First-principles data

r2SCAN+rVV10//rev-vdW-DF2 gives the reaction H2O2* → 2 OH* on Rh(111) precovered with 6.0 CH3C per nm² (1.01 nm² cell) (remark: the same calculation in rev-vdW-DF2 missed its lab check on clean surfaces' barriers; any barrier to entering the layer is left out; the slab's lower magnetic state isn't used) an E_TS relative to the gas-phase reactant of -0.66 eV.
PBEsol predicts that the tetragonal (P42/nmc) phase of ZrO₂ doped with Co on 9.38% of cation sites, with 4.69% of the O sites vacant for charge compensation (σ = 0, single SQS configuration, Zr₂₉Co₃O₆₁) (remark: not checked against measurements) has a shortest pseudocubic lattice parameter of 5.059 angstrom, an intermediate edge length of the pseudocubic cell of 5.060 angstrom and a longest pseudocubic axis of 5.133 angstrom.
rev-vdW-DF2//r2SCAN+rVV10 predicts that the reaction O-H* + SiMe3Cl + pyridine → O-SiMe3* + pyridine·HCl (first ligand exchange) on SiO₂(101) surface (α-cristobalite) bearing 4.9 OH/nm² as single silanols (slab model with a 1.63 nm² lateral cell) (remark: r2SCAN+rVV10 missed its lab check on barriers) has a ΔE‡ (from the adsorbed state) of 0.98 eV, an energy of the transition state above the separated reactants of -0.36 eV, a reverse barrier from the adsorbed products of 1.17 eV and an overall activation energy, largest rise from any state to a later one, with desorption included of 0.98 eV.
optB88-vdW//rev-vdW-DF2 predicts that HCOO adsorbed on Ir(211) (remark: the same calculation in rev-vdW-DF2 missed its lab check) has a formation energy referenced to gas-phase H₂O, CH₄ and H₂ of 0.32 eV.
PBE0-D3(BJ)//ωB97X-D3(BJ) predicts that gaseous GeH3(OMe) (name: methoxygermane) (remark: not checked against measurements; the ion is at best metastable) has an EA (adiabatic) of -0.57 eV and an E(neutral) − E(anion) at the anion's equilibrium geometry of 1.15 eV.
scalar-relativistic r2SCAN predicts that a two-atom system of uncharged Si and Ar in free space (lowest state found, E_int/V_nn, with V_nn the nuclear repulsion energy) (remark: not checked against measurements) has a screening function of the repulsive pair potential at 1 Å of 0.0220, a screening function of the repulsive pair potential at 1.1 Å of 0.0161, a screening function of the repulsive pair potential at 1.2 Å of 0.0116, a screening function of the repulsive pair potential at 1.3 Å of 0.00822, a screening function of the repulsive pair potential at 1.4 Å of 0.00581 and a screening function of the repulsive pair potential at 1.5 Å of 0.00411.
r2SCAN + T-matrix and Boltzmann transport predicts that Ga on B's site in BN (F-43m) (neutral, 1e20 defects/cm³, 300 K, relaxation-time approximation) (remark: this method missed its lab check) has a frequency up to which the spectral thermal conductivity integrates to 50% of κ_lat of 11 THz and a Λ_ph at 50% cumulative κ_ph of 86 nm.
HSE06 on r2SCAN geometries gives an H atom (of a hydroxyl; nearest O at 0.970 and 2.28 Å; its O has Ga at 2.08 Å (which has 5 O), Ga at 2.10 Å (5 O), Ga at 2.14 Å (5 O)) at interstitial H (charge +1; as a hydroxyl; nearest metals Ga at 2.5 Å, Ga at 2.5 Å, Zn at 2.5 Å, Zn at 2.5 Å and Ga at 2.6 Å) in a-Ga-Zn-O (cation ratio Ga:Zn = 5:1) (remark: such values missed their lab check, which had only other elements; a learned potential made the glass; includes a lasting rearrangement of the glass) a nuclear quadrupole coupling constant C_Q of ²H of 0.285 MHz and an EFG tensor asymmetry of 0.04.